Ca6CuSb2 in P-62m / r2SCAN+rVV10 / bulk modulus K 38 GPa
Dy2CdGe2 in P4/mbm / r²SCAN / bulk modulus K 82 GPa
Mn2Al3Si2 in Cm / r²SCAN / bulk modulus K 124 GPa
Nb3Mn2Ru in P4/mmm / r²SCAN / bulk modulus K 239 GPa
LaPtAl in P-62m / r²SCAN / bulk modulus K 95 GPa
Pt5TlSi in P4/mmm / r²SCAN / bulk modulus K 207 GPa
ordered SrAu2Ga0.5Al1.5 in P-4m2 / r²SCAN / bulk modulus K 81 GPa
Mn3Si in Pm-3n / r²SCAN / bulk modulus K 81 GPa